Computed values

## wurtzite AlN with Mg on 8.33% of the cation sites and Zr on 8.33% of the cation sites, (0001) film at 0% biaxial strain, one quasi-random Al40Mg4Zr4N48 cell, single domain
DFT-PBEsol results
remark: the same calculation in r2SCAN+rVV10 missed its lab check
piezoelectric constant d33,f of a clamped film (along its normal): 7.27 pm/V

## HfO2 (polar orthorhombic Pca2₁) doped with Y on 12.5% of the cation sublattice and charge-balanced by vacancies on 3.12% of O sites, one Hf28Y4O62 quasi-random supercell as a single-domain (111) film, equibiaxial strain of +2%, Voigt axes set with 1 on the long axis and 3 on the polarization vector counted from the fluorite structure
r2SCAN+rVV10 results
remark: not checked against measurements; functionals disagree widely
piezoelectric constant d33,f of a clamped film (along its normal): 7.72 pm/V